First-principles data

Calculations on rhombohedral Sr3Sb2O8 in R-3m (+2% biaxial (0001) strain at constant perpendicular cell length) with r2SCAN yield an effective mass of electrons of 0.40 m_0.

Calculations on HfTiMo2O10 in P-1 (+2.4% uniaxial strain along [001], other dimensions held) with r2SCAN+rVV10 yield an effective mass of electrons of 1.18 m_0.

Calculations on rhombohedral SrLa2TiO6 in R-3 with LAK (remark: doubtful) yield an effective mass of electrons of 2.11 m_0.

With TM, we obtain for tetragonal Rb3MnO4 in I-42m an effective mass of electrons of 1.05 m_0.

Calculations on monoclinic Ag4Zn2TiGeS8 in C2 (at the lattice parameters of Ag4Zn2TiGeSe8) with PBEsol yield an effective mass of electrons of 0.25 m_0.

With WC, we obtain for tetragonal MgTiO3 in P4mm (remark: doubtful) an effective mass of electrons of 0.97 m_0.

With rev-vdW-DF2, we obtain for trigonal ZnGa2S4 in P-3m1 an effective mass of electrons of 0.21 m_0.

Calculations on K2CdGeTe4 in I-42m with r2SCAN yield an effective mass of electrons of 0.34 m_0.

Calculations on C6H4N2Se in P21/c (at 6 GPa) with r2SCAN+D3(BJ) (remark: doubtful: the result may have an error that comes from the set-up or the analysis) yield an effective mass of electrons of 2.83 m_0.

Calculations on hexagonal BaHSeBr in P63mc with r2SCAN yield an effective mass of electrons of 0.77 m_0.

With r2SCAN, we obtain for monoclinic Cd6S2Se3Te in Pm ([001] axis strained uniaxially by +1.6%) an effective mass of electrons of 0.10 m_0.

With r2SCAN, we obtain for orthorhombic YGeNO2 in I212121 an effective mass of electrons of 0.40 m_0.

With r2SCAN, we obtain for monoclinic Ca4H6BrCl in C2/m (uniaxial ε_[010] = +3%, ε⊥ = 0) (remark: doubtful) an effective mass of electrons of 0.62 m_0.

With BLYP+D3(BJ), we obtain for Ba4Zn2PNAs2 in Pm (-1.5% biaxial strain in the (001) plane) (remark: doubtful) an effective mass of electrons of 0.73 m_0.

Calculations on orthorhombic Rb2Ag2HfO4 in C222 with revTPSS yield an effective mass of electrons of 0.43 m_0.

Calculations on C4H7BrINTe2 in Cc (-1% uniaxial strain along [001]) with HSE06 (remark: doubtful) yield an effective mass of electrons of 3.78 m_0.

With rMS-RPBEl, we obtain for Na2CuSbS4 in I-42m an effective mass of electrons of 0.32 m_0.

Calculations on SrPdSb2O6 in R3 (on the lattice of SrPdBi2O6) with HSE06 yield an effective mass of electrons of 1.09 m_0.

With optB88-vdW, we obtain for cubic MgO in Pm-3m (at a pressure of 16 GPa) an effective mass of electrons of 0.29 m_0.

With GLLB-SC, we obtain for CO2 in P42/mnm (at 1.5 GPa) an effective mass of electrons of 0.86 m_0.

With r2SCAN+rVV10, we obtain for C6H18Si2Se in C2/c an effective mass of electrons of 0.49 m_0.

Calculations on monoclinic C3H3BrN2O3 in P21/m (biaxially strained by -0.5% in the (001) plane) with r2SCAN+rVV10 yield an effective mass of electrons of 3.90 m_0.

Calculations on CS14 in R-3m (at 1 GPa) with r2SCAN+rVV10 yield an effective mass of electrons of 0.56 m_0.

Calculations on triclinic C3H7PO2 in P-1 (at a pressure of 2 GPa) with LDA (remark: doubtful) yield an effective mass of electrons of 4.08 m_0.